Computed values

With PBE+U, we obtain for Eu2Y3Co5Ga (Cmcm) a maximum local spin moment of 6.770 Bohr magnetons.